Q: What does HSE06 ΔSCF on r2SCAN+rVV10 geometries give for a C atom (in a molecule with no bond to the surface; bonded to H, O and C) of intact adsorbed MeCHO on non-crystalline SiO2 carrying 4.1 OH per nm² of surface (adsorbate coverage of 0.69 per nm²) (remark: its lab check passed, but had no case like this; one small patch, and a learned potential made the glass; the surface is metastable, as it has a lower form; at best metastable, as a reacted form is lower; less sure, as electrons probably drifted into a level that the hole pulls down)?
A: The binding energy Eb of the carbon 1s level with respect to the vacuum level of the surface without adsorbates (calibrated to one measured line) is 294.62 eV.